formula; symmetry; system; functional; work function [eV]
monoclinic Ti₂BC (100); P2₁/m; thickness t = 4.4 Å; rev-vdW-DF2; 3.47